PuNaFr2I6 (Fm-3m) | r²SCAN+U | mean Bader charge on francium atoms: 0.87 e | mean Bader charge on sodium atoms: 0.87 e | mean Bader charge on plutonium atoms: 1.79 e | mean Bader charge on iodine atoms: -0.73 e
Sn2CuTa (P4/nmm) | r²SCAN | mean Bader charge on tantalum atoms: 0.80 e | mean Bader charge on copper atoms: -0.24 e | mean Bader charge on tin atoms: -0.28 e
Al9Rh3Y2 (C2/c) | r²SCAN | mean Bader charge on yttrium atoms: 1.53 e | mean Bader charge on rhodium atoms: -4.27 e | mean Bader charge on aluminum atoms: 1.08 e
In7Ir2Y (I4/mmm) | r²SCAN | mean Bader charge on yttrium atoms: 1.50 e | mean Bader charge on iridium atoms: -1.37 e | mean Bader charge on indium atoms: 0.18 e
MoBaF5 (C2/c) | r²SCAN+U | mean Bader charge on barium atoms: 1.76 e | mean Bader charge on molybdenum atoms: 2.19 e | mean Bader charge on fluorine atoms: -0.79 e
LaAu4Si2 (Cmmm) | r²SCAN | mean Bader charge on lanthanum atoms: 1.67 e | mean Bader charge on gold atoms: -0.61 e | mean Bader charge on silicon atoms: 0.38 e
SnNpK2O6 (Fm-3m) | r²SCAN+U | mean Bader charge on potassium atoms: 0.85 e | mean Bader charge on neptunium atoms: 2.86 e | mean Bader charge on tin atoms: 2.59 e | mean Bader charge on oxygen atoms: -1.19 e
Mg3Pd2AuIn3 (P-62m) | r²SCAN | mean Bader charge on magnesium atoms: 1.58 e | mean Bader charge on palladium atoms: -1.21 e | mean Bader charge on gold atoms: -2.14 e | mean Bader charge on indium atoms: -0.06 e